First-principles data

D0a Cu3Ti; HSE; energy of formation -0.03 eV/atom
trigonal K6OS2 in P-3m1; LDA; onset of strong absorption (10 per μm) 2.952 eV; reflectance at 589 nm 14.06 %; refractive index at 589 nm 2.191; extinction coefficient at 589 nm 0.128; refractive index at 193 nm 1.204; extinction coefficient at 193 nm 1.259
tetragonal FeCoNi2 in P4/mmm; HSE12s; net moment 1.64 μB/atom
orthorhombic YTaIr2Sb2 in Pmn2_1; HSE; calculated band gap 1.50 eV
tetragonal Os8AlGa in P4/m, 1/1 superlattice; PET-MAD-S 1.6 (machine-learned potential); bulk modulus 321 GPa
post-perovskite NaZnF3; B3PW91; calculated band gap 6.82 eV
Ca4Pt4AlCd in Pmmn, 2 + 2 superlattice; r²SCAN; mean distance from Cd to its 4 nearest neighbours 2.736 Å
TiNi2SiGe in I4mm, 1 + 1 superlattice; LDA; density of states within about 0.4 eV of the Fermi level 0.724 states/eV per atom
trigonal LiScS2 in P3m1; r²SCAN; mean electron mass 0.72 m_e
K2Na2PoTe in P4mm, 1 + 1 superlattice; r²SCAN; energy of formation -1.14 eV/atom
rhombohedral W2Pd4CdAu in R-3m, 1/1 superlattice; r²SCAN; energy of formation -0.01 eV/atom
RhBiS in P213; GGA-PBEsol; volume 19.2 Å³/atom